rev-vdW-DF2 run on SiH3F adsorbed on Si-terminated PtSi(011) (axes b < a < c) (remark: this method missed its lab check) finished: chemisorption or physisorption energy (negative if bound) = -0.25 eV, formation energy (gas-phase references: HF, SiH₄, H₂) = -1.35 eV
ωB97M-V//ωB97X-D3(BJ) run on gaseous W(CO)2(N2), name: dicarbonyl(dinitrogen)tungsten finished: W 5d character of the vertically ionized orbital = 71 %, N 2p character of the vertically ionized orbital = 12 %, O 2p character of the vertically ionized orbital = 10 %, C 2p character of the vertically ionized orbital = 6 %, √⟨r²⟩ of the orbital emptied upon vertical ionization = 1.8 angstrom
HSE06 ΔSCF on r2SCAN+rVV10 geometries run on amorphous InGaZnO₄ bearing 6.9 OH groups per square nanometer, Zn atom (bonded to 2 O of the surface) of the adsorbed product of the step O-H* + O-ZnEt* → (O)2Zn* + C2H6 (earlier: ZnEt2 binds at O-H and loses Et as C2H6), at a coverage of 0.86/nm² (remark: not checked against measurements; one small patch, and a learned potential made the glass; the surface is metastable, as it has a lower form; the product may have lower forms) finished: core-level Zn 2p3/2 binding-energy shift (relative to Zn bonded to 2 C in gaseous ZnEt2) = -0.57 eV
r2SCAN+rVV10//rev-vdW-DF2 run on atomic H coadsorbed with 1.3 preadsorbed C₆H₆ per nm² on Ru(0001), supercell area of 1.59 nm² (remark: the same calculation in rev-vdW-DF2 missed its lab check on clean surfaces; the clean surface's cell may differ in width) finished: change in adsorption energy relative to the clean surface (positive = weaker binding) = -0.01 eV
harmonic transition-state theory on r2SCAN+rVV10//rev-vdW-DF2 run on the reaction SiBr3CH3* → SiBr3* + CH3* on Si-terminated NbSi2(10-12) (remark: the same calculation in rev-vdW-DF2 missed its lab check on barriers; only an estimate, as no saddle converged; further bonds break past the saddle) finished: log10 of the rate constant of the forward reaction in s⁻¹ at 200 °C = -3.1, log10 of the rate constant of the forward reaction in s⁻¹ at 300 °C = -0.3, log10 of the rate constant of the forward reaction in s⁻¹ at 400 °C = 1.7, 300 °C reverse rate constant per site at unit coverages, log10(k/s⁻¹) = -7.1, base-10 logarithm of the reactive sticking coefficient at 300 °C = -13.2
B3LYP-D4/C-PCM with no outer waters run on [Ru(C₂H₂O₂S)(H₂O)₄]⁺(aq), octahedral, doublet, ligand bound by 1 carboxyl O and 1 thiol S; ligand, in any protonation state: thioglycolate finished: bond distance d(O–H) for the H with the most positive atomic charge = 0.973 angstrom, zero-point energy correction = 378.7 kJ/mol, number of atoms coordinated to Ru = 6
LDA on PBEsol geometries run on tantalum silicide TaSi₂ (P6₂22), antisite disorder, long-range order parameter S = 0.76, with 1 fully ordered and 0 fully disordered finished: density of states at the Fermi level = 0.35 states/(eV atom), per-atom energy increase over the pristine crystal = 0.240 eV atom⁻¹
r2SCAN + transition-state theory with a kT/h prefactor run on Si DB with Si_2O backbonding near the Al₂O₃/Si(001) interface, 0.6 Å into the Si from interface 2, the lower (001) face of Si against Al2O3, total charge 0, reaction: Si-H → bare Si + H in a nearby bond (remark: one path at one site in one model; the same calculation in HSE06 missed its lab check) finished: log10 of the ZPE-corrected forward rate constant in s⁻¹ at 125 °C = -19.7, log10 of the ZPE-corrected forward rate constant in s⁻¹ at 400 °C = -6.1, common logarithm of the zero-point-corrected back-reaction rate in s⁻¹ at 125 °C = 5.9, common logarithm of the zero-point-corrected back-reaction rate in s⁻¹ at 400 °C = 9.0
r2SCAN+rVV10 run on H-containing amorphous SiBCN (8 at.% H, simulated as Si₂₈B₂₄N₅₄C₈H₁₀), reaction B-C + H2 → B-H + H-C of one molecule with one B-C bond, search over bonds of this kind, lowest result (remark: this method missed its lab check on reaction energies; the glass is a bond-switching model; this glass's gap and easiest reactions may be those of defects; the attacked bond doesn't fully break) finished: ΔE_rxn (vs. free molecule + empty glass, negative = favourable) = -1.26 eV
rev-vdW-DF2 with HSE06 band edges run on cubic Y2O3 (Ia-3), N on O's site, with the pure elements as reservoirs (remark: not checked against measurements) finished: defect formation enthalpy with the Fermi energy at midgap = 5.13 eV, favoured charge state with the Fermi energy at the middle of the band gap = -1 e
harmonic transition-state theory on RPBE//rev-vdW-DF2 run on dissociation of adsorbed SiBr₃N(CH₃)₂ into adsorbed N(CH₃)₂ and SiBr₃ on the Si-terminated (112) surface of tetragonal WSi₂ (remark: the saddle is mainly another motion than the bond's breaking; further bonds break past the saddle) finished: 300 °C reverse rate constant per site at unit coverages, log10(k/s⁻¹) = -8.9, base-10 logarithm of the reactive sticking coefficient at 300 °C = -17.0
ωB97M-V/SMD//B3LYP-D4 with no outer waters run on reaction of [Cd(H₂O)₇]²⁺ with HPO₄²⁻ in water to give [Cd(HPO₄)(H₂O)₅] and 2 H₂O, ligand, in any protonation state: phosphate (remark: this method missed its lab check; the method's mean absolute error on like measurements is 8.1 log units) finished: log10 of the association constant at 25 °C = 10.5, standard Gibbs free energy of reaction at 25 °C = -60.0 kJ/mol
rev-vdW-DF2 run on adsorbed SiCl on Mo(110) with preadsorbed Si at 16.9 atoms/nm², supercell area of 1.12 nm² (remark: this method missed its lab check on clean surfaces; the surface itself rearranges; an adsorbed state may be short-lived) finished: change in adsorption energy relative to the clean surface (positive = weaker binding) = 1.32 eV
RPBE//rev-vdW-DF2 run on reaction Ru(Cp)* → Ru* + (Cp)* on Al-terminated RuAl(100) (remark: no saddle, and the path may rise further) finished: barrier along the proposed path, relative to the adsorbed reactant = 1.42 eV
HSE06-D3(BJ)//r2SCAN+rVV10 run on H-capped silicon (100)-(2×1) surface, one H on each atom of the dimers, surface cell area 1.18 nm² finished: energy of the highest occupied electronic state of the slab with respect to the vacuum level = -5.49 eV, lowest unoccupied state of the slab, referenced to vacuum = -3.37 eV
rev-vdW-DF2//r2SCAN+rVV10 run on amorphous HfO2 with 6.7 OH per nm², reaction Hf(NEtMe)4 → HfC12H32N4(H)* (in which the surface's O-H bond parts, with what it took from the surface in brackets; Hf(NEtMe)4 = tetrakis(ethylmethylamido)hafnium) at a full inhibitor layer of acetylacetone (enol) (bound by Hacac + OH* → C5H7O2* + H2O; 3.3 per nm²), 1.19 nm² cell (remark: not checked against measurements; a product has no bond to the surface, and might desorb; one patch of a glass that a learned potential made) finished: reaction energy with the products still adsorbed, referenced to the separated reactants = 0.72 eV
r2SCAN + SOC run on strontium silver silicide SrAg₂Si₂ (I4/mmm) (remark: not checked against measurements) finished: SF, summed over both spins = 19.8 Å⁻², vF (Fermi-surface average) = 9.03 ×10⁵ m/s, density of states at the Fermi level = 0.277 states/(eV atom)
hybrid DFT (HSE06) run on (Sc, Nb) co-doped monoclinic HfO₂ (P21/c) with 3.12% Sc and 3.12% Nb on the cation sites, no applied stress, one SQS realization with cell contents Hf₃₀ScNbO₆₄ (remark: not checked against measurements) finished: calculated band gap (counting any defect levels) = 4.6 eV
LAK + Landauer transport run on boundary in a bicrystal of WC-type MoP twinned on (10-14) (remark: the same calculation in r2SCAN missed its lab check on pure metals' clean boundaries; a lower structure may exist) finished: specific resistance = 1.92 fΩ m², average electron reflection coefficient = 58.0 %, Landauer conductance per unit cross-sectional area = 0.3017 ×10¹⁵ S/m²
ωB97M-V//ωB97X-D3(BJ) run on gaseous ReF6, name: rhenium hexafluoride finished: Re 5d component of the MO hosting the attached electron after geometry relaxation of the anion = 63 %, F 2p component of the MO hosting the attached electron after geometry relaxation of the anion = 33 %, fraction of the excess-electron orbital not spanned by the occupied free-atom shells at the anion equilibrium geometry = 4 %, root-mean-square radius of the excess electron's orbital at the optimized anion geometry = 1.4 angstrom
LAK on r2SCAN geometries run on a-InGaZnO (In:Ga:Zn = 1:4:1), Ga atom (neighbours O at 1.84, 1.85 and 1.87 Å; H at 1.55 Å; nearest metal Zn at 2.94 Å; 1.55 Å from the defect) at interstitial H (charge -1; as H on metal; nearest metals Ga at 1.5 Å, Zn at 1.7 Å, Ga at 2.9 Å, Ga at 3.3 Å and Ga at 3.4 Å) (remark: such values missed their lab check; a learned potential made the glass; usually not the lowest form at this charge; the sign means little, as η is near 1) finished: C_Q(⁷¹Ga) = 10.5 MHz, ηQ = 0.93
r2SCAN+rVV10 run on bare (111) face of copper, reaction C2H5S* + H2O → EtSH + OH* at a full inhibitor layer of ethanethiol (bound by EtSH → C2H5S* + ½ H2; 6.1 per nm²), surface cell area 1.48 nm² (remark: this method missed its lab check on layers' densities and losses) finished: reaction energy with the products still adsorbed, referenced to the separated reactants = 0.83 eV, reaction energy from the separated reactants to the separated products = 1.77 eV, overall reaction energy, separated reactants to separated products (annealed surface) = 1.26 eV, desorption energy of the gaseous by-product = 0.94 eV
r2SCAN-D4//PBE0-D3(BJ) run on gas-phase reaction Ta(vinyl)F4 → TaHF4 + C2H2 (remark: not checked against measurements) finished: ΔH_298K for the reaction = 208.5 kJ/mol
DFT (r2SCAN) run on Heusler MgNi₂In, r2SCAN-relaxed structure finished: G/A (ballistic) across (001) = 0.963 ×10¹⁵ S/m², G/A (ballistic) across (110) = 0.987 ×10¹⁵ S/m², G/A (ballistic) across (111) = 1.03 ×10¹⁵ S/m²
ωB97X-D3(BJ) run on gaseous TiMeCl⁺, doublet, cation of: chloro(methyl)titanium finished: Ti-C internuclear distance = 1.995 angstrom, Ti-Cl internuclear distance = 2.144 angstrom, C-Ti-Cl bond angle = 117 degrees
rev-vdW-DF2 run on single In adatom on monolayer h-BN, no chemical reaction with the support (remark: the same calculation in r2SCAN+rVV10 missed its lab check) finished: energy gain on adsorption of an isolated atom, E(slab) + E(free atom) − E(adatom/slab) = 0.29 eV
ωB97X-D3(BJ) run on bimolecular gas-phase exchange SiH₂Cl₂ + Al(C₂H₅)₃ → SiHCl₂CH₂CH₃ + AlH(C₂H₅)₂ finished: Si–H interatomic distance for the bond that reacts in the first reactant = 1.47 angstrom, Mayer bond order (MBO) of the reactive Si–H bond in the first reactant = 0.94, first reactant's Hirshfeld charge on silicon = 0.35 e, R_Al–C (reacting bond in reactant 2) = 1.96 angstrom, MBO of the reacting Al–C bond in reactant 2 = 1.03, charge on the aluminum centre in the second reactant by Hirshfeld partitioning = 0.57 e
r2SCAN ΔSCF run on alpha-quartz SiO₂, complex formed by phosphorus replacing silicon and sulfur replacing oxygen, charge +1, atom: O with 1 P at 1.53 Å and 1 Si at 1.69 Å, 1.5 Å from the defect (remark: such values missed their lab check) finished: ΔEB(O 1s) relative to the perfect crystal = 2.27 eV, initial-state O 1s binding-energy shift with respect to the pristine crystal = 2.49 eV, final-state contribution to the O 1s core-level shift relative to the perfect crystal = -0.22 eV
r2SCAN+rVV10 run on otherwise clean GaN(10-10), strained by +3.0% in its plane, reaction CH3* + H* → CH4(g) (recombinative desorption) at two bonded surface atoms (Ga-CH3 and N-H), 1.40 nm² cell finished: ZPE correction to Ea = -0.15 eV, zero-point energy correction to the reaction energy to the separated products = -0.08 eV
hybrid DFT (HSE06) run on beta-Si₃N₄ (P6₃/m), gold interstitial, global-minimum configuration found for each charge state (remark: not checked against measurements) finished: ε(1+/0) − Ev = 3.30 eV, dε(+1/0)/dP, referenced to the VBM = 3 meV/GPa, pressure derivative of the (+1/0) level depth below the conduction-band minimum = 10 meV/GPa
scalar-relativistic r2SCAN run on two-atom system of uncharged I and Tl in free space, lowest electronic state found, head-on collision, vs. center-of-mass energy (remark: not checked against measurements; lacks spin-orbit coupling, which matters here) finished: minimum internuclear distance at a collision energy of 1 eV = 2.104 angstrom, minimum internuclear distance at a collision energy of 3 eV = 2.019 angstrom, minimum internuclear distance at a collision energy of 10 eV = 1.835 angstrom, minimum internuclear distance at a collision energy of 30 eV = 1.595 angstrom, minimum internuclear distance at a collision energy of 100 eV = 1.303 angstrom
rev-vdW-DF2 run on ruthenium bromide RuBr₃ (P6₃/mcm) (remark: has imaginary modes; open d shells are described poorly without a U) finished: shortest Br-Ru interatomic distance = 2.505 angstrom, d_min(Ru-Ru) = 2.911 angstrom